ilmenite-type MgGeO3 (R-3), -1% uniaxial strain along [0001]
functional: rigid-ion Morse (force field)
strain energy: 0.855 meV per atom
uniaxial stress (tension positive): -2.780 GPa

Li2O (Pnma), -0.8% uniaxial strain along [100]
functional: PET-OMAD-S (machine-learned potential)
strain energy: 0.259 meV per atom
uniaxial stress (tension positive): -1.344 GPa

monoclinic Cu2ZnSiSSe3 (Cm, No. 8), (001) in-plane biaxial strain of +1.6%, no out-of-plane cell relaxation
functional: r²SCAN
strain energy: 5.180 meV per atom
average in-plane stress (σxx + σyy)/2 (tensile > 0): 2.460 GPa

orthorhombic dicobalt nitride (Co2N) (Pnnm, No. 58), +0.8% equibiaxial strain in (001)
functional: HSE06
calculated electronic band gap: 0.00 eV

Lu2Rh2Sb (Immm), on the lattice of La2Rh2Sb
functional: r²SCAN
nearest-neighbor distance averaged over all atoms: 2.857 Å
average of the 15 shortest interatomic distances from the Lu site: 3.419 Å

orthorhombic Tl3IBr2 (Immm, No. 71)
functional: PBEsol
volume: 37.1 Å^3/atom

rhombohedral Pb4SnSTe4 (R-3m, No. 166), +1% equibiaxial strain in (10-10)
functional: PET-OMAD-S (machine-learned potential)
volume: 31.5 Å^3/atom

orthorhombic TaNb2Au6In3 (Cmmm, No. 65)
functional: r²SCAN
theoretical density: 14.16 g/cc
nearest-neighbor distance averaged over all atoms: 2.900 Å
a: 4.299 Å
cell parameter along the b axis: 12.88 Å
c: 8.016 Å
average of the 12 shortest interatomic distances from the In site: 3.016 Å

rhombohedral barium hexafluoroiridate(IV) (BaIrF6) (R-3m, No. 166), (11-20) in-plane biaxial strain of +1.5%, no out-of-plane cell relaxation
functional: PBEsol
lowest zone-center optical phonon frequency (negative if imaginary): 21.41 cm-1

cubic dimagnesium silicide (Mg2Si) (Fm-3m, No. 225), (001) in-plane biaxial strain of +2%, no out-of-plane cell relaxation
functional: LC-ωPBE
calculated lowest direct bandgap: 6.561 eV
lab value: unstrained Mg2Si (antifluorite, Fm-3m): smallest direct gap = 2.27 eV (E0 transition at k = 0, tentative assignment, electroreflectance)

monoclinic Zn2HgSe2Te (Cm, No. 8)
functional: PET-MAD-S 1.6 (machine-learned potential)
K0: 50 GPa

rhombohedral CuPtF6 (R-3, No. 148)
functional: LDA+SOC
net magnetic moment μ: 0.12 μ_B/atom